{"compound": "trigonal Se", "space_group": "P3221", "system": "neutral Se interstitial, 27-atom cell, from the pure elements", "method": "LDA", "remark": "doubtful: it includes the strain energy of another functional's geometry", "energy of formation [eV]": 2.28}
{"compound": "WMoSSe₃", "space_group": "P3m1, No. 156", "system": "neutral Se vacancy (site 1 of 3), periodic cell with 24 atoms", "method": "rev-vdW-DF2", "mean outward relaxation of the nearest neighbours around the defect [angstrom]": -0.050, "largest displacement of a host atom [angstrom]": 0.062}
{"compound": "arsenic mononitride (AsN)", "space_group": "Cmc2₁, No. 36", "method": "PET-MAD-S 1.6 (machine-learned potential)", "remark": "doubtful: it includes the strain energy of another functional's geometry", "E_f [eV/atom]": 0.30}
{"compound": "Ti₂TaNi₂PdGe₃", "space_group": "Amm2, No. 38", "method": "PBEsol", "E_f [eV/atom]": -0.63}
{"compound": "gallium trifluoride (GaF₃)", "space_group": "R3̄c, No. 167", "system": "Si incorporated on the Ga sublattice, sublattice concentration 1/8", "method": "PBE", "cell length a [angstrom]": 5.147, "unit-cell parameter c [angstrom]": 13.39, "average of the 6 shortest interatomic distances from the doping site [angstrom]": 1.737, "relative change in volume per atom [%]": 2.082}
{"compound": "NaNiSe2", "space_group": "C2/c", "system": "(001) surface, 7.3 Å film", "method": "PBEsol", "average distance from each atom to its closest neighbor [angstrom]": 2.399, "extent of the slab's atomic coordinates along the surface normal [angstrom]": 6.092, "smallest interatomic separation [angstrom]": 2.192}
{"compound": "germanium monoarsenide (GeAs)", "space_group": "P4/mmm, No. 123", "method": "MACE-MPA-0 (machine-learned potential)", "VRH shear modulus G [GPa]": 42.15, "Young's modulus E in the Hill approximation [GPa]": 105.6, "ΔH_mix from the Pm3̄m end members Ge and As [meV atom⁻¹]": -58.57}
{"compound": "zinc tin diarsenide (ZnSnAs₂)", "space_group": "R3m, No. 160", "method": "r2SCAN", "cell length a [angstrom]": 4.154, "unit-cell parameter c [angstrom]": 20.34}
{"compound": "YSc2N3", "space_group": "P-3m1", "system": "neutral H interstitial, 24-atom cell", "method": "PBE", "density of states N(E) averaged over approximately EF ± 0.4 eV [states/eV per atom]": 0.083}
{"compound": "Si7Ge", "space_group": "P-43m", "method": "PBEsol", "largest normal-mode wavenumber at the simulation cell's Brillouin-zone center [cm-1]": 497.1, "ΔH_mix from the Fd3̄m end members Ge and Si [meV atom⁻¹]": 7.238}
{"compound": "2H-carborundum(101̄0)", "system": "H-passivated thin film, t = 8.0 Å", "method": "HSE06@PBE", "ionisation energy [eV]": 5.58}
{"compound": "CoAgAl₄", "space_group": "R3̄m, No. 166", "method": "PBE", "cell length a [angstrom]": 4.139, "unit-cell parameter c [angstrom]": 20.69}
{"compound": "HfVS₄", "space_group": "P2/m, No. 10", "system": "two-dimensional structure, 1-layer", "method": "PBE+D3(BJ)", "magnetization M [μB per atom]": 0.17}
{"compound": "Fe₃Sn", "system": "(0001) thin film, thickness ≈ 8 Å, Re substituted for the outermost Sn", "method": "WC", "remark": "doubtful", "calculated VBM–CBM gap [eV]": 0.00}
{"compound": "Al₄Te₂SeS", "system": "As incorporated on the S sublattice in a sheet, sublattice concentration 1/4", "method": "LDA", "remark": "doubtful: it includes the strain energy of another functional's geometry", "substitution energy E_sub [eV]": 2.02}
{"compound": "TiHfCN(112̄0)", "space_group": "R3m, No. 160", "system": "9.5 Å thick", "method": "PBEsol", "electron work function [eV]": 3.40}
{"compound": "In₂AlP₃", "space_group": "P3m1, No. 156", "system": "neutral Al vacancy, 24-atom supercell, referenced to the pure elements", "method": "SCAN", "remark": "doubtful", "energy of formation [eV]": 5.14}
{"compound": "CuPt-ordered GaAs₀.₅Sb₀.₅(112̄0)", "system": "8.3 Å thick", "method": "r2SCAN", "ionisation energy [eV]": 4.93}
{"compound": "AgCuIn₂Se₄", "space_group": "I4̄, No. 82", "system": "neutral Ag vacancy, periodic cell with 32 atoms", "method": "PBE", "mean outward relaxation of the nearest neighbours around the defect [angstrom]": -0.171, "largest displacement of a host atom [angstrom]": 0.173}
{"compound": "HfZrSiGeO₈", "space_group": "P2, No. 3", "method": "PBE", "remark": "doubtful", "directional harmonic mean hole mass ⟨1/mh*⟩⁻¹ [m₀]": 6.324}
{"compound": "alpha-quartz SiO2", "space_group": "P3121", "system": "H substituting for O, 1 in 18", "method": "SevenNet-l3i5 (machine-learned potential)", "substitution energy E_sub [eV]": 5.92}
{"compound": "dhcp aluminium(0001)", "space_group": "P6₃/mmc, No. 194", "system": "11.6 Å thick", "method": "PBE", "electron work function [eV]": 3.87, "observed": "Al (phase not stated): work function 4.3 eV (typical, very clean surface)"}
{"compound": "ordered WSe₁.₅S₀.₅", "space_group": "Cm, No. 8", "system": "two-dimensional structure, 2-layer slab", "method": "optB88-vdW", "remark": "doubtful", "CBM depth below vacuum [eV]": 3.65}
{"compound": "Zn₄ZrSnSiGeN₈", "space_group": "P1, No. 1", "method": "PBE", "directional harmonic mean hole mass ⟨1/mh*⟩⁻¹ [m₀]": 0.621, "excess enthalpy over a mechanical mixture of P1 Zn₄Sn₂SiGeN₈ and P1 Zn₄Zr₂SiGeN₈ [meV atom⁻¹]": 0.191}